DFT results

Formula & Space group & Case & Functional & Remark & Result \\
\hline
clean rutile TiO$_2$(110) surface & - & C atom (in CH3; bonded to 3 H, and to Ti of the surface) of the adsorbed product of the step AlMe3 → AlMe2* + Me*, coverage = 0.87/nm2 & r²SCAN ΔSCF on r²SCAN+rVV10 geometries & its lab check passed, but had no case like this; the product may have lower forms & C 1s BE (vs. E$_{vac}$ of the adsorbate-free surface, one-point calibration to experiment) 288.36 eV \\
wurtzite aluminium nitride & P6$_3$mc & C-C pair (C$_{\mathrm{N}}$–C$_{\mathrm{N}}$), charge +3, spin 1/2, about Cs symmetry, nucleus: Al with 3 N at 1.81 to 2.19 Å, 2 C at 1.93 to 2.24 Å and 2 Al at 2.61 Å, 2.24 Å from the atom with the most spin & r²SCAN on HSE06 geometries & the isotropic part lacks core polarization & ²⁷Al isotropic hyperfine coupling constant 151 MHz; b(²⁷Al) = (A$_∥$ − A$_{iso}$)/2 14.9 MHz \\
non-crystalline In-Zn oxide of metal composition In:Zn = 1:2 & - & Zn atom (bonded to 4 O; 3.83 Å from the defect) at an O vacancy with two H 4.3 Å away (charge 0; as two H on metals; the missing O was bonded to 4 In; the metals nearest to the vacant site are In at 2.2 Å, In at 2.7 Å, In at 2.7 Å, In at 2.9 Å and Zn at 3.0 Å) & r2SCAN & not checked against measurements; a learned potential made the glass; includes a lasting rearrangement of the glass; with the core hole its sign may differ & initial-state Zn 1s core-level shift (CLS) from the mean Zn binding energy in the defect-free film -0.03 eV; Zn 1s binding energy shift in the initial-state approximation, relative to the same atom without the defect -0.29 eV \\
transfer of one hydrogen atom from SiH$_2$I$_2$* to the surface, leaving SiHI$_2$*, on Co/Si-terminated CoSi(100) at an initial coverage of 20.5 Co* per nm² & - & A = 1.17 nm² & rev-vdW-DF2 & this method missed its lab check on clean surfaces' barriers; an adsorbed state may be short-lived; the saddle is mainly another motion than the bond's breaking; further bonds break past the saddle & reverse activation barrier from the separately adsorbed products 1.76 eV \\
bilayer of MoSiGeN4 (N-Si-N-Mo-N-Ge-N from the bottom) on WSi2N4 sliding from AbBcBbA BaAcAaB to AbBcBbA CbBaBbC stacking & - & site order bottom to top, uppercase = anion, coherently strained layers & HSE06-D3(BJ) on r²SCAN+rVV10 geometries & not checked against measurements & change in the electrostatic potential jump, upper minus lower vacuum -0.9 mV; 2D switchable OOP polarization (half the absolute change in dipole moment per area) 0.004 pC/m \\
monoclinic zirconium(IV) oxide & - & Cd on the Zr site, net magnetization 2 μB (q = +2), 1 μB (q = +1) & DD-r²SCAN & the same atoms are lower as another defect; such values missed their lab check & energy of the effective phonon mode at charge +2, 1D configuration coordinate for the +2/+1 transition 31 meV; E(q = +1, R$_{eq}$ of q = +2) − E(q = +1, R$_{eq}$ of q = +1) 1.26 eV; Huang–Rhys factor S for relaxation in charge state +1 from the geometry of charge state +2 31; energy of the effective phonon mode at charge +1, 1D configuration coordinate for the +2/+1 transition 35 meV; FWHM at 0 K of the luminescence from electron capture by a centre of charge +2 0.50 eV \\
β-Si$_3$N$_4$ (0001) with surface densities of 6.0 nm⁻² for NH$_2$ and 6.0 nm⁻² for NH & - & C atom (in C9H24N3Zr; bonded to 3 H and N; one of 3 alike) of the adsorbed product of the step N-H* + Zr(NEtMe)4 → N-Zr(NEtMe)3* + HNEtMe, coverage = 0.67/nm2 & HSE06 ΔSCF on r²SCAN+rVV10 geometries & its lab check passed, but had no case like this; the product may have lower forms & C 1s BE (vs. E$_{vac}$ of the adsorbate-free surface, one-point calibration to experiment) 289.18 eV \\
interstitial F in the subsurface region of the Mo/Si-terminated tetragonal MoSi$_2$(110) surface & - & energetically most favourable site 2.15–4.3 Å into the slab, at 1.9 F atoms per square nanometre & RPBE on rescaled rev-vdW-DF2 geometries & the same calculation in rev-vdW-DF2 missed its lab check on pure metals; metastable, as a structure with a displaced host atom lies over 1 eV lower & ΔE$_{abs}$ = E(host + F) + ½ E(H$_2$, gas) − E(host) − E(HF, gas) 4.95 eV; energy difference ΔE with respect to F at the surface adsorption site 5.76 eV \\
HI* scission (→ H* + I*) on ZrSi$_2$(021), Si-terminated, with lattice parameters c < a < b & - & - & rev-vdW-DF2 & not checked against measurements & energy of reaction with all species adsorbed separately -1.96 eV \\
amorphous In-Ga-Zn oxide (In:Ga:Zn = 5:1:3) & - & Zn atom (bonded to 5 O; 3.98 Å from the defect) at an O vacancy (charge 0; the missing O was bonded to 2 In and 2 Zn; nearest metals Zn at 1.5 Å, In at 1.9 Å, In at 2.0 Å, Zn at 2.9 Å and Zn at 3.5 Å) & r2SCAN & such values missed their lab check; a learned potential made the glass; the structure isn't a minimum in HSE06 & ⁶⁷Zn NMR quadrupolar coupling parameter C_Q -16.5 MHz; asymmetry parameter of the nuclear quadrupole interaction 0.37 \\
galena (PbS) & Fm-3m & Pt on Pb's site & r²SCAN+rVV10 & - & Bader charge of the Pt atom in charge state +2 0.60 e; Bader charge of the Pt atom in charge state 0 0.31 e; Bader charge of the Pt atom in charge state -2 -0.26 e \\
H substituting for one Si atom 4.2 Å beneath the Ru/Si-terminated (110) surface of CsCl-type RuSi & - & including vacancy formation, with H sitting at the side of the vacancy & rev-vdW-DF2 & - & height of H relative to the top atomic plane of the clean surface -3.77 Å; distance of H from the ideal lattice position 0.96 Å; minimum H–Ru interatomic distance 1.73 Å; H Bader charge -0.09 e; maximum host-atom displacement Δr$_{max}$ 0.12 Å \\
C-type yttrium sesquioxide & - & vacancy-N pair (V$_{\mathrm{Y}}$–N$_{\mathrm{O}}$), charge -1, spin 1/2, on the Y site with 6 O at a mean 2.28 Å, about C1 symmetry, nucleus: O with 1 N at 1.38 Å and 2 Y at 2.37 to 2.44 Å, 1.38 Å from the atom with the most spin & HSE06 & this charge is never the stable one & ¹⁷O isotropic hyperfine coupling constant -24.2 MHz; anisotropic ¹⁷O hyperfine coupling constant b (A∥ = a + 2b) -37.1 MHz; quadrupolar coupling constant χ of oxygen-17 -11.5 MHz; nuclear quadrupole coupling asymmetry η 0.50; atomic spin population (Voronoi partitioning) 0.205 electrons; s-projected spin magnetization within the atom's PAW sphere 0.004 electrons \\
amorphous In-Ga-Zn oxide (In:Ga:Zn = 4:1:1) & - & In atom (neighbours O at 2.04, 2.06, 2.20, 2.25, 2.43 and 2.45 Å; nearest metal Zn at 2.94 Å; 5.48 Å from the defect) at an O vacancy with one H 4.0 Å away (charge 0; as H on metal; the missing O was bonded to 3 In and 1 Ga; the metals nearest to the vacant site are In at 1.8 Å, In at 1.9 Å, In at 2.5 Å, In at 3.3 Å and In at 3.4 Å) & LAK on r²SCAN geometries & not checked against measurements; a learned potential made the glass; it may ionize in a larger cell; the isotropic part lacks core polarization; this form is never the stable one in HSE06 & isotropic ¹¹⁵In HFCC 44.4 MHz; principal value of A(¹¹⁵In) with the smallest magnitude 42.6 MHz; A$_{mid}$(¹¹⁵In) (hyperfine principal value of intermediate magnitude) 42.9 MHz; ¹¹⁵In hyperfine interaction along the principal axis of strongest coupling 47.8 MHz \\
the gas-phase ion-pair formation e⁻ + BPhCl2 → BPhCl⁺ + Cl⁻ + e⁻ & - & - & PBE0-D3(BJ)//ωB97X-D3(BJ) & not checked against measurements & minimum energy thermochemically required for the reaction at 0 K 8.03 eV \\
zinc-blende CdTe & F-43m & interstitial H, net spin 1 μB at charge 0 and 0 μB at charge -1 & DD-r²SCAN & one charge is never the lowest (negative U); one vibration describes it poorly; such values missed their lab check & Huang–Rhys factor S for relaxation in charge state 0 from the geometry of charge state -1 56; energy of the effective phonon mode at charge 0, 1D configuration coordinate for the 0/-1 transition 12 meV; energy of the effective phonon mode at charge -1, 1D configuration coordinate for the 0/-1 transition 15 meV; PL band width W(0 K) for hole capture by the -1 state 0.09 eV \\
atomic N/Re(0001), clean surface & - & adsorbate loading of 0.95 per nm² & rev-vdW-DF2 & the same calculation in r2SCAN+rVV10 missed its lab check & adsorbate binding energy E$_b$ (more negative = stronger binding) -6.72 eV; E$_{ads}$ (vs. ½ N$_2$) -1.57 eV \\
α-cristobalite SiO2(101) with 4.9 single silanols per nm² & - & band of the rock of CH3 bonded to Si (the 3rd highest in wavenumber of 3 such; one mode per cell) at the reacting site before the step O-SiMe3* + GaMe3 → O-GaMe2* + SiMe4 (earlier: SiMe3(NMe2) binds at O-H and loses NMe2 as HNMe2), 1.6 nm² cell & r²SCAN+rVV10 & not checked against measurements; less sure, as it couples to atoms that were held & out-of-plane IR intensity per cell 0.1 km/mol \\
ruthenium monoaluminide (RuAl) & Pm-3m & interstitial Br (Br$_{\mathrm{i}}$) diffusion & r²SCAN + harmonic transition-state theory & not checked against measurements; the small cell strains the interstitial, raising its energy; the small cell strains the saddle, raising its energy; most of the impurity would be trapped at vacancies, so a measured diffusivity would be lower & base-10 logarithm of the diffusivity D (m²/s) at 100 °C -17.2; base-10 logarithm of the diffusivity D (m²/s) at 400 °C -12.3; base-10 logarithm of the diffusivity D (m²/s) at 800 °C -10.1; apparent activation energy of the diffusion coefficient at 400 °C 0.80 eV; base-10 logarithm of the Arrhenius prefactor for diffusion in m²/s at 400 °C -6.3 \\
vacant In site near the interface of HfO$_2$ with In-terminated InAs(001) & - & cation-terminated InAs(001)/HfO$_2$, lower face, interface 2, 1.0 Å inside the InAs, 2 As + 2 O site coordination & HSE06 & one site in one model; the defect moves or rebonds away from this site; includes a wider rearrangement of the stack; this method missed its lab check & effective correlation energy U for defect charge q = -1 1.09 eV; effective correlation energy U for defect charge q = -2 -1.22 eV \\
CH$_3$CH(CH$_3$)CH$_3$ on Al-terminated Ni$_2$Al$_3$(10-11) & - & - & optB88-vdW//rev-vdW-DF2 & the same calculation in rev-vdW-DF2 missed its lab check on binding energies & adsorption Gibbs free energy ΔG$_{ads}$(T, p) at T = 200 °C and p = 10 Pa, harmonic approximation 0.61 eV; adsorption Gibbs free energy ΔG$_{ads}$(T, p) at T = 300 °C and p = 10 Pa, harmonic approximation 0.83 eV; adsorption Gibbs free energy ΔG$_{ads}$(T, p) at T = 400 °C and p = 10 Pa, harmonic approximation 1.04 eV \\
Ta & Im-3m & interstitial N, under 1 bar each of NH3 and H2, if no compound forms & r²SCAN+rVV10 on rescaled r²SCAN geometries & the same calculation in r2SCAN missed its lab check on heats of solution; beyond the dilute limit, so only a formal value & log10 of the equilibrium concentration of dissolved N in atoms per host atom at 100 °C 34.1; log10 of the equilibrium concentration of dissolved N in atoms per host atom at 400 °C 19.7; log10 of the equilibrium concentration of dissolved N in atoms per host atom at 800 °C 13.2 \\
4H-SiC & P63mc & As on Si's site next to F on C's site, 4H polytype, charge 0, on the Si site with 4 C at 1.89 to 1.90 Å and the C site with 4 Si at 1.89 Å & r2SCAN & such values missed their lab check & ΔE$_B$(Si 2p) w.r.t. perfect bulk (initial-state approx., 1 atom, 2.2 Å from defect center) 0.45 eV; ΔE$_B$(C 1s) w.r.t. perfect bulk (initial-state approx., 1 atom, 2.4 Å from defect center) 0.49 eV; ΔE$_B$(Si 2p) w.r.t. perfect bulk (initial-state approx., 1 atom, 2.4 Å from defect center) 0.79 eV; ΔE$_B$(Si 2p) w.r.t. perfect bulk (initial-state approx., 1 atom, 2.5 Å from defect center) -0.36 eV; ΔE$_B$(C 1s) w.r.t. perfect bulk (initial-state approx., 1 atom, 2.7 Å from defect center) 0.44 eV; ΔE$_B$(C 1s) w.r.t. perfect bulk (initial-state approx., 1 atom, 2.8 Å from defect center) 0.18 eV \\
F_S + V_S pair on opposite faces of a free-standing 2H-WS$_2$ monolayer & - & - & rev-vdW-DF2 & the same atoms are lower as another defect; not checked against measurements & E$_{bind}$ (neutral defects, positive if bound) 0.21 eV \\
InP & F-43m & Ge on In's site at the P core of the 90° Shockley partial, Burgers vector 1/6⟨112⟩, line along ⟨110⟩, glide plane (111), core structure: glide set, with the double-period reconstruction, one defect per 16.7 Å of line & r2SCAN & - & distance between germanium and its closest atom in the bulk, charge +1 2.38 Å; net charge on the germanium atom from Löwdin population analysis, for the bulk defect with total charge +1 0.35 e \\
the reaction chd* → cyclo[CH2CHCHCHCHCH]* + H* on Mo(110) precovered with 5.3 I per nm² & - & 1.12 nm² cell, chd: 1,3-cyclohexadiene & harmonic transition-state theory on rev-vdW-DF2 & this method missed its lab check on clean surfaces' barriers; the layer rearranges into a higher form than its reference, and a lower one may exist; any barrier to entering the layer is left out; may be too fast, as any rise to the separated fragments isn't counted & common logarithm of the reaction probability per surface collision from the gas phase at 300 °C, layer blocking not included -2.4 \\
gas-phase ion-pair formation e⁻ + Pt(NH2)(acac) → Pt(NH2)⁺ + acac⁻ + e⁻ & - & acac: acetylacetonato & B2GP-PLYP-D3(BJ)//ωB97X-D3(BJ) & not checked against measurements & minimum energy thermochemically required for the reaction at 0 K 9.42 eV \\
tantalum disilicide (TaSi$_2$) & P6$_2$22 & Rh impurity, chemical-potential range limited by precipitation of the pure elements or by vacancies forming spontaneously, without other compounds as competing phases & optB86b-vdW on r²SCAN geometries & the same calculation in r2SCAN missed its lab check & equilibrium activation energy for diffusion by the Si vacancy mechanism, relative to its most stable site (Ta-rich limit) 1.90 eV; activation energy for Si-vacancy-mediated diffusion at equilibrium under Si-rich conditions, referenced to the most stable site 3.62 eV \\
bond cleavage in AlCl₃* yielding AlCl₂* and Cl* on the Al/Ir-terminated (110) facet of IrAl decorated with Ir adatoms at 15.6 nm⁻² & - & in-plane cell area 1.02 nm² & harmonic transition-state theory on RPBE//rev-vdW-DF2 & an adsorbed state may be short-lived; may be too fast, as any rise to the separated fragments isn't counted & log10(k$_f$/s⁻¹) at 200 °C 10.0; log10(k$_f$/s⁻¹) at 300 °C 10.5; log10(k$_f$/s⁻¹) at 400 °C 10.8 \\
non-crystalline In-Zn oxide of metal composition In:Zn = 1:3 & - & O atom (bonded to 1 In and 3 Zn; 2.73 Å from the defect) at an O vacancy holding two H (charge 0; as two H on metals; the missing O was bonded to 1 In and 3 Zn; nearest metals In at 2.0 Å, Zn at 2.1 Å, Zn at 2.1 Å, Zn at 2.3 Å and In at 3.3 Å) & r2SCAN & not checked against measurements; a learned potential made the glass; with the core hole its sign may differ & initial-state O 1s core-level shift (CLS) from the mean O binding energy in the defect-free film 0.03 eV; O 1s binding energy shift in the initial-state approximation, relative to the same atom without the defect -0.40 eV \\
gas-phase dissociation Mo(vtms)(CO)4⁺ → Mo(vtms)(CO)3 + CO⁺ & - & vtms: vinyltrimethylsilane & ωB97M-V//ωB97X-D3(BJ) & not checked against measurements; far from the other functionals; a structure keeps a stray imaginary mode & D(0 K) 8.32 eV \\
clean Pd(111) surface & - & F atom (bonded to C; one of 6 alike) of intact adsorbed hexafluoroacetylacetone (enol), coverage = 0.95/nm2 & PBEsol ΔSCF on r²SCAN+rVV10 geometries & not checked against measurements & core-level F 1s binding-energy shift (relative to F bonded to C in gaseous Hhfac, a mean over 6 such atoms, after adding the adsorbate-free surface's work function) -2.10 eV \\